formula  symmetry  case  method  remark  result
Au3Pd8(100) surface  #12  t_film = 8.5 Å  LDA  doubtful: it includes the strain energy of another functional's geometry  surface energy 2.2 J/m2
Ag2Al4CuIr  #156  -  LDA  -  density of states within about 0.4 eV of the Fermi level 0.246 states/eV per atom
wolframite-type FeMoO4(110) surface  #13  t_film = 7.1 Å  HSE06  doubtful  electron affinity 5.4 eV
HgZn4SeTe4  Cm  (010) surface, 6.4 Å film  HSE06  -  theoretical band gap 2.4 eV
MgLaNi2P2  P-3m1  -  HSE06  -  density of states within about 0.2 eV of the Fermi level 0.369 states/eV per atom
TaNb2Ge6  C222  (001) surface, 20.2 Å film  MACE-MPA-0 (machine-learned potential)  -  surface energy 1.4 J/m2
ordered In0.5Al0.5Se(010) surface  #2  t_film = 20.2 Å  r²SCAN  -  surface energy 0.1 J/m2
Ag2LaLiP2  -  (10-10)-cut slab, ≈15-Å-thick layer with the outermost Ag substituted by Au, indices in the ordered crystal's lattice basis  HSE06  -  theoretical smallest direct gap 0.784 eV
CuLi5Zn  #5  -  r²SCAN  -  density 2.550 g/cm³; mean distance from Zn to its 12 nearest neighbours 2.777 Å
Cr6Ta7  -  (10-11)-cut slab, ~8 Å thick  r²SCAN  -  theoretical band gap 0.0 eV
AgAu2Mg2  #127  -  r²SCAN  -  density of states within about 0.4 eV of the Fermi level 0.294 states/eV per atom
AlRu2Sc3  #123  -  OFR2  doubtful: it includes the strain energy of another functional's geometry  formation energy -0.6 eV/atom
GaAl4PSb4  Imm2  -  TASK  -  hole mass (harmonic mean over directions) 0.306 m_e
LaNiPdSb2(100) surface  #129  t_film = 6.8 Å  HSE06  -  theoretical band gap 0.0 eV
Zr2PdZn2  P4/mbm  neutral Zn-on-Pd antisite, 30-atom cell  HSE06  -  density of states within about 0.4 eV of the Fermi level 0.537 states/eV per atom
Nb6WRh  I4/mmm  (100) surface, 6.8 Å film  rev-vdW-DF2  doubtful: it includes the strain energy of another functional's geometry  surface energy 2.7 J/m2
AgZr4  #139  neutral C interstitial, Zr-rich environment, 25 atoms per supercell  MACE-MPA-0 (machine-learned potential)  -  formation energy -1.5 eV
W5AlN6  P3m1  neutral W-on-Al antisite, 48-atom cell  PBEsol  -  density of states within about 0.4 eV of the Fermi level 0.516 states/eV per atom
Ag6Au5Sn(001) surface  #71  t_film = 12.3 Å  HSE06  -  theoretical band gap 0.0 eV
Cu2Nb(100) surface  #139  t_film = 8.1 Å  LDA  doubtful: it includes the strain energy of another functional's geometry  surface energy 2.4 J/m2
orthorhombic GaLaO3  -  Ti dopant on a La site, 1 in every 8 substituted  PBEsol  -  net spin moment of the cell 1 μB; largest spin moment on one atom 0.790 μB
Mn3Fe8Si5  Pm-3m  neutral Si vacancy (site 2 of 3), 32-atom cell, from the pure elements  r²SCAN+rVV10  doubtful  formation energy 4.6 eV
AtPoRh  #12  2D sheet, 2L  N12-SX  -  electron affinity 3.6 eV
ScIrBi  F-43m  -  LDA  -  volume 22 Å³/atom
Co3Ge4Mo  #146  -  r²SCAN  -  volume 13 Å³/atom
Pb3TeZr5  #193  -  PBEsol  -  density of states within about 0.4 eV of the Fermi level 0.509 states/eV per atom
wurtzite-derived GeMgN2  -  Ru dopant on a Ge site, 1 in every 8 substituted  LDA  doubtful: it includes the strain energy of another functional's geometry  substitution energy 3.7 eV
SeTi(110) surface  #62  t_film = 9.0 Å  PET-OMat-S (machine-learned potential)  -  surface energy 1.1 J/m2
NiCu5  P-3m1  (11-20) surface, 3.8 Å film  WC  -  work function 4.4 eV
Ag2Cu5Al5  P3m1  neutral Cu-on-Al antisite (site 5 of 5), 48-atom cell  HISS  -  density of states within about 0.4 eV of the Fermi level 0.239 states/eV per atom
VTe2  R3m  sheet, 2 layers  LDA  -  theoretical band gap 0.0 eV
CuInNi2(100) surface  #139  t_film = 3.8 Å  MS1  -  density of states within about 0.2 eV of the Fermi level 0.840 states/eV per atom